Simulation summary

hydroxylated monoclinic ZrO2(-111) surface (4.5 bridging OH/nm²), surface Zr atom (bonded to 6 O, and to C of the adsorbate; 1.6 Å below the adsorbate-free surface's top heavy atom) beside intact adsorbed Pt(MeCp)Me3, adsorption density 0.75 nm⁻²
functional: r²SCAN ΔSCF on r²SCAN+rVV10 geometries
remark: its lab check passed, but had no case like this; its calibration, in a metal, may not carry over; less sure for a transition metal in a compound
Zr 3d5/2 BE (vs. E_vac of the adsorbate-free surface, one-point calibration to experiment): 185.81 eV

the gas-phase ligand exchange Ir(CH2CHCHCH2)Cp + Al(CH3)3 → Ir(CH2CHCHCH2)(CH3) + Al(CH3)2Cp
functional: ωB97M-V//ωB97X-D3(BJ)
remark: not checked against measurements
TS enthalpy at 298 K relative to separated reactants (singlet pathway, step 2 of 2): 85.0 kJ mol⁻¹

bare Al(111), reaction H2 → H* + H* (dissociative adsorption), 1.10 nm² cell
functional: r²SCAN+rVV10
remark: not checked against measurements
E_ads before reaction (negative = bound): -0.03 eV
reaction energy relative to the separated reactants: 0.42 eV

Mo(N(CH3)2)4 adsorbed on Mo(321) precovered with 5.4 CH3 per nm², cell cross-section 1.67 nm^2
functional: rev-vdW-DF2
remark: the layer rearranges into a higher form than its reference, and a lower one may exist; the search may have missed a lower arrangement of the layer
minimum Mo(ads)-Mo(surf) bond distance: 2.48 angstrom
nearest-neighbour N_ads–Mo_surf distance: 2.16 angstrom
r_max(Mo–N), adsorbate-internal bonds: 2.25 angstrom
r_max(C–N), adsorbate-internal bonds: 1.48 angstrom

α-cristobalite SiO2(101) surface with 4.9 single silanol groups per nm², band of the O-H stretch of weakly hydrogen-bonded OH bonded to Si (one mode per cell) at the reacting site before the step Zn-O-H* + Hf(NMe2)4 → Zn-O-Hf(NMe2)3* + HNMe2 (earlier: ZnMe2 binds at O-H and loses Me as CH4, then H2O replaces the grafted group's Me with OH, releasing CH4), supercell cross-section 1.6 nm²
functional: DFT-PBEsol
mean bond distance of the stretching bonds: 0.985 angstrom

o-HfO2 (Pca2_1), scandium–vacancy defect pair (Sc(Hf)–V(O)), charge-state-specific ground-state geometry
functional: DFT-HSE06
remark: not checked against measurements
E_f(strained) − E_f(unstrained) for q = +1 at EF = E_VBM, hydrostatic ΔV/V0 = -1.5%: 1 meV
E_f(strained) − E_f(unstrained) for q = +1 at EF = E_VBM, hydrostatic ΔV/V0 = +1.5%: -12 meV
change in defect formation energy at -2% biaxial strain in the (001) plane for charge state +1, with the Fermi level at the VBM: -110 meV
change in defect formation energy at +2% biaxial strain in the (001) plane for charge state +1, with the Fermi level at the VBM: 38 meV
formation energy change ΔE_form at the VBM for defect charge +1 (uniaxial stress ∥ [100], -1% strain): -14 meV
formation energy change ΔE_form at the VBM for defect charge +1 (uniaxial stress ∥ [100], +1% strain): 5 meV

otherwise H-passivated Si(001)-(2×1) surface, band of the bend of CH bonded to C and Si (the lower in wavenumber of 2 such; one mode per cell) at the reacting site after the step C2H2(g) → C2H2* (at the two atoms of one dimer (bare Si and bare Si)), supercell cross-section 2.4 nm²
functional: DFT-PBEsol
remark: not checked against measurements; the product may have lower forms; rough, from few k-points
IR intensity per cell summed over both in-plane directions: 540 km/mol

Rh(CH2CHCH2)3 adsorbed on Rh(111) with an N precoverage of 3.8 nm⁻², cell cross-section 1.57 nm^2
functional: optB88-vdW//rev-vdW-DF2
remark: the same calculation in rev-vdW-DF2 missed its lab check on clean surfaces
E_ads (negative if bound): -1.53 eV

structurally distorted (100)-oriented cubic TaN with a bare surface, surface Ta atom (bonded to 5 N, and to C of the adsorbate; 0.5 Å below the adsorbate-free surface's top heavy atom; one of 4 alike) beside intact adsorbed MgCp2, adsorption density 0.65 nm⁻²
functional: PBEsol ΔSCF on r²SCAN+rVV10 geometries
remark: its lab check passed, but had no case like this; the thin slab distorts; the surface is metastable, as it has a lower form; partly dissociated, with a bond stretched by over 18%; the slab is probably too thin, so it may be 0.4 eV off
EB(Ta 4f7/2) − EB(substrate Ta 4f7/2): -0.36 eV

reaction Ni(CH3N(CH3)CH2C(CH3)O)(dmap)* → Ni(dmap)* + CH3N(CH3)CH2C(CH3)O* on Al-terminated NiAl(100), dmap: 1-dimethylamino-2-propoxide
functional: optB88-vdW//rev-vdW-DF2
remark: this method puts whole depositions too far uphill; close to its periodic image, so may depend on the cell's size
reaction energy at infinite separation of the adsorbed species: -1.10 eV

zinc blende BAs, diffusion of interstitial zinc, path: the lowest for long-range travel, charge +2
functional: DFT-r2SCAN
remark: not checked against measurements
activation barrier for hopping: 1.44 eV
activation volume for migration (positive when the barrier increases with pressure): 2.8 Å³
strain derivative of the migration barrier for biaxial strain in the (001) plane (tensile positive): -38 meV/%
min. dE_m/dε over orientations (uniaxial stress ∥ [110], tensile ε > 0): -46 meV/%
largest (most positive) strain coefficient of the migration energy among orientations, under uniaxial tension along [110]: 9 meV/%

SiC (P63mc), N on C's site at the C core of the basal 90° Shockley partial, 4H polytype, Burgers vector 1/3⟨1-100⟩, line along ⟨11-20⟩, glide plane (0001), core structure: glide set, with the single-period reconstruction, one defect per 12.3 Å of line
functional: HSE06 on r²SCAN geometries
remark: the same calculation in r2SCAN missed its lab check in Si; the clean core has a lower form, which was corrected for
binding energy to the dislocation (positive = attractive) at a Fermi level 0.51 eV above the VBM: 0.55 eV
binding energy to the dislocation (positive = attractive) at a Fermi level 2.61 eV above the VBM: 2.28 eV